Calculated properties

At the PBEsol level, the (100) surface of PtNi2Ga (I-4m2) (5.6 Å film) shows an electronic DOS in a window of about ±0.2 eV centered on the Fermi energy of 1.292 states/eV per atom.